Calculated properties

Formula	Case	Functional	Remark	Result
(101) surface of α-cristobalite SiO₂ with a single-silanol density of 4.9 nm⁻²	N atom (in C6H18N3Zr; bonded to 2 C and Zr; one of 3 alike) of the adsorbed product of the step O-H* + Zr(NMe2)4 → O-Zr(NMe2)3* + HNMe2, adsorbed at an areal density of 0.61/nm²	r2SCAN+rVV10	the product may have lower forms	minimum bond distance r_min(N–C) 1.44 angstrom; longest N–C bond 1.45 angstrom; bond length d(N-Zr) 2.05 angstrom; perpendicular height above the outermost heavy atom of the adsorbate-free substrate 2.3 angstrom
clean amorphous InGaZnO₄	N atom (bonded to 2 C and Hf, and to Zn of the surface) of intact adsorbed HfCp(NMe2)3, adsorbed at an areal density of 0.86/nm²	r2SCAN+rVV10	one small patch, and a learned potential made the glass	minimum bond distance r_min(N–C) 1.47 angstrom; longest N–C bond 1.48 angstrom; bond length d(N-Hf) 2.25 angstrom; interatomic distance of the N-Zn bond (adsorbate to substrate) 2.06 angstrom; perpendicular height above the outermost heavy atom of the adsorbate-free substrate 0.6 angstrom
clean Mo(110) surface	N atom (bonded to 3 C, and to Mo of the surface; one of 2 alike) of intact adsorbed 1,3-dimethylimidazol-2-ylidene, adsorbed at an areal density of 0.89/nm²	r2SCAN+rVV10	-	minimum bond distance r_min(N–C) 1.45 angstrom; longest N–C bond 1.46 angstrom; interatomic distance of the N-Mo bond (adsorbate to substrate) 2.11 angstrom; perpendicular height above the outermost heavy atom of the adsorbate-free substrate 2.1 angstrom
amorphous HfO2 with 6.7 OH per nm²	N atom (in C8H25N4Sn; bonded to 2 C and Sn, and to Hf of the surface) of reacted Sn(NMe2)4 (turned into C8H25N4Sn (with H from the slab, on Hf and O)), coverage 0.84 per nm²	r2SCAN+rVV10	one small patch, and a learned potential made the glass; other products may be lower	minimum bond distance r_min(N–C) 1.47 angstrom; longest N–C bond 1.48 angstrom; bond length d(N-Sn) 2.21 angstrom; interatomic distance of the N-Hf bond (adsorbate to substrate) 2.44 angstrom; perpendicular height above the outermost heavy atom of the adsorbate-free substrate -0.7 angstrom